First-principles data

formula, space group, case, functional, density of states within about 0.2 eV of the Fermi level [states/eV per atom]
monoclinic Ge2 Ir1 Pt1(010) surface, P21/m, 3.7 Å slab, r2SCAN, 0.602